DFT results

r2SCAN+U gives Mn15O28 in P-1, #2 a NN Mn–O separation of 1.85 angstrom.

DFT-r2SCAN predicts that IrCu2Zn2 in C2/c, #15 has a hyperbolic spectral bandwidth Δ(ħω) of 0.00 eV and an average imaginary part of the interband relative permittivity (800–2500 nm) of 40.

DFT-r2SCAN predicts that La21Fe8C12Bi7 in Fm-3m, #225 has a C11 of 109 GPa, a C12 of 37.6 GPa and a C44 of 42.4 GPa.

DFT-r2SCAN gives Sr2Pd4PtSb3 in P-4m2, #115 an unscreened plasma frequency of 4.36 eV, an rms band velocity at the Fermi level of 5.57 ×10⁵ m/s, a λ × ρ_0 of 14.9 ×10⁻¹⁶ Ω m², a minimum plasma energy ħω_p of 2.87 eV, a Drude plasma energy (maximum over directions) of 4.94 eV and a ρλ product along the best axis of 11.7 ×10⁻¹⁶ Ω m².